gaseous PbH2⁺, doublet, in loosely held pieces, cation of: lead dihydride by ωB97X-D3(BJ) -> minimum internuclear distance r_min(Pb–H) 2.535 Å, H-Pb-H bond angle 17 degrees